First-principles data

(100) face of bare copper, ordered monolayer of the phosphonic acid C8H19O3P (R-PO(OH)2 → RPO3* + H2, R = octyl), surface density 4.51 molecules per nm², 2 in each cell
functional: optB88-vdW on rev-vdW-DF2 geometries
remark: not checked against measurements
reaction energy per molecule (from the uncoated surface and the gas, negative if favourable): -1.98 eV